compound & symmetry & theory & result \\
\hline
Sr3Mg2In7 & R-3m, #166 & r²SCAN & imaginary part of the interband dielectric function at 0.5 eV 103; imaginary part of the interband dielectric function at 0.75 eV 57; imaginary part of the interband dielectric function at 1 eV 37; imaginary part of the interband dielectric function at 1.25 eV 32; imaginary part of the interband dielectric function at 1.5 eV 24; imaginary part of the interband dielectric function at 2 eV 18 \\
GdBN2 & R-3c, #167 & r²SCAN & electron eff. mass (ab plane) 0.84 m_0; m_e*[001] 0.65 m_0 \\